## InGaZnO4 (P2/m), Al on Ga's site next to interstitial O, with its cations ordered, in its lowest form at each charge
HSE06 results
remark: not checked against measurements
lowest principal value of the elastic dipole (positive if it expands the crystal) (charge 0): 3.2 eV
middle principal value of the elastic dipole (positive if it expands the crystal) (charge 0): 3.4 eV
highest principal value of the elastic dipole (positive if it expands the crystal) (charge 0): 13.2 eV

## diamond cubic Si (Fd-3m), As on Si's site next to interstitial N, in its lowest form at each charge
DD-r2SCAN results
lowest principal value of the elastic dipole (positive if it expands the crystal) (charge 0): 2.0 eV
middle principal value of the elastic dipole (positive if it expands the crystal) (charge 0): 2.4 eV
highest principal value of the elastic dipole (positive if it expands the crystal) (charge 0): 14.8 eV

## wurtzite aluminium nitride, O_N–Li_Al, energetically preferred configuration in each charge state
HSE06 results
remark: the spin is unsure; not checked against measurements
lowest principal value of the elastic dipole (positive if it expands the crystal) (charge +1, Fermi level at the valence band top): -0.7 eV
middle principal value of the elastic dipole (positive if it expands the crystal) (charge +1, Fermi level at the valence band top): 2.9 eV
highest principal value of the elastic dipole (positive if it expands the crystal) (charge +1, Fermi level at the valence band top): 8.0 eV

## C-type yttrium(III) oxide, Vac_Y–Vac_O, energetically preferred configuration in each charge state
r2SCAN results
remark: a doubtful electronic state; not checked against measurements
lowest principal value of the elastic dipole (positive if it expands the crystal) (charge -3, Fermi level at the valence band top): 8.1 eV
middle principal value of the elastic dipole (positive if it expands the crystal) (charge -3, Fermi level at the valence band top): 9.0 eV
highest principal value of the elastic dipole (positive if it expands the crystal) (charge -3, Fermi level at the valence band top): 20.5 eV